UCrO4 (space group P21/c), (001) surface, 10.7 Å film by HSE06 => electron affinity 2.46 eV
K2Na2ThO4 (space group C2/m), Ba substituting for K, 1 in 6 by r2SCAN => substitution energy E_sub -0.88 eV
monoclinic Pt2 Sb3 Sn1 (space group Pm, #6), neutral vacancy on the antimony sublattice (site 3 of 3), vs. pure elements, 24 atoms/cell by PET-MAD-S 1.6 (machine-learned potential) => E_form 2.79 eV
triclinic Al1 As2 In3 Sb2 (space group P1, #1), neutral vacancy on the indium sublattice (site 1 of 3), 32-atom simulation cell by r2SCAN0 => M_tot per cell 1 Bohr magnetons, highest spin moment of any atom 0.172 Bohr magnetons